First-principles data

We ran r²SCANh on thortveitite-type Cd$_{2}$O$_{7}$V$_{2}$ and found that its computed band-gap energy is 3.61 eV. When S substituting for Cl in LiCl in R-3m (under +1% of biaxial strain in the (111) plane, 6.25% S) is calculated with PBE+D4, the total magnetic moment per cell is 1 Bohr magnetons and the maximum spin magnetic moment on a single atom is 0.853 Bohr magnetons. When NbO$_{10}$Ta$_{3}$ in Cm, no. 8 is calculated with PBE (remark: doubtful: it includes the strain energy of another functional's geometry), the ΔH$_{mix}$ relative to Ta$_{2}$O$_{5}$ (Cmmm) and Nb$_{2}$O$_{5}$ (Cmmm) is -0.394 meV per atom. When the (11-20) surface of InGaPAs in R3m (8.1 Å film) is calculated with LDA, the surface energy γ is 0.65 J m⁻². When AlInN$_{7}$Sc$_{4}$Y in Cm, no. 8 is calculated with SevenNet-0 (machine-learned potential), the isotropic shear modulus μ (Hill approximation) is 100.0 GPa, the Young's modulus E in the Hill approximation is 255.7 GPa, the highest Gamma-point phonon wavenumber of the calculated cell is 654.7 cm-1, the ΔH$_{mix}$ relative to YSc$_{4}$In$_{2}$N$_{7}$ (Cm) and YSc$_{4}$Al$_{2}$N$_{7}$ (Cm) is 2.390 meV per atom, the Poisson's ratio (Hill) is 0.279 and the polycrystalline longitudinal elastic wave velocity v$_{l}$ is 7.967 km/s. We ran PBEsol on a neutral Hf vacancy defect (next to 3 Ge and 4 Si) in GeHfSiTi in P1, no. 1 (pure-element reservoirs, 32-atom supercell) and found that its formation energy is 2.82 eV. When AlB$_{2}$N$_{3}$(100) surface in Imm2, no. 44 (thickness t = 8.2 Å) is calculated with LAK, the computed E$_{g}$ (direct) is 3.171 eV. Experimentally, undoped HfO4Si (amorphous) has a band gap of 6.0 eV. When a P substitutional on O (next to 1 Si) in HfO$_{4}$Si in Cmmm, no. 65 (dopant: P, 6.25%) is calculated with HSE06+D3(BJ)-ATM (remark: doubtful), the computed largest eigenvalue gap in the neighborhood of the Fermi level is 1.748 eV. We ran r2SCAN on a neutral As vacancy defect in Al$_{2}$AsP in P$\bar{4}$m2, no. 115 (cell size N$_{atoms}$ = 32) and found that its total magnetic moment per cell is 1 Bohr magnetons and its maximum spin magnetic moment on a single atom is 0.048 Bohr magnetons. We ran HSE06@PBE on t-O$_{2}$Zr(100) surface (thickness t = 9.1 Å) and found that its ionization potential is 6.25 eV. When Hg$_{6}$ScZr in P$\bar{6}$m2, no. 187 is calculated with PBEsol, the volume is 20.6 A^3/atom. When CrMoN$_{2}$ in P$\bar{3}$m1, no. 164 is calculated with PET-OMat-S (machine-learned potential), the volume is 9.3 A^3/atom. When the (110) surface of TiGeSi in F222 (8.4 Å film) is calculated with BLYP, the average DOS within approximately ±0.2 eV of the Fermi level is 0.569 states/eV per atom. We ran PBE+rVV10L on pyrite-type PdSe$_{2}$ (remark: doubtful: it includes the strain energy of another functional's geometry) and found that its ΔH$_{f}$ is -0.27 eV per atom. When a Zn substitutional on B in BLiO$_{2}$ in I$\bar{4}$2d, no. 122 (dopant: Zn, 12.5%) is calculated with PBEsol, the length of lattice vector a is 4.253 Å, the unit cell dimension c is 6.745 Å, the doped-site bond distance d$_{avg}$, averaged over the 4 nearest neighbours is 1.859 Å and the relative variation of the volume per atom is 6.316 %. When Sb$_{2}$Te$_{3}$(100) surface in Immm, no. 71 (thickness t = 8.6 Å) is calculated with r2SCAN (remark: doubtful: the cells may differ in a second way, such as a distortion that only some of them made, so their differences needn't come from the stated change), the average DOS within approximately ±0.2 eV of the Fermi level is 0.401 states/eV per atom.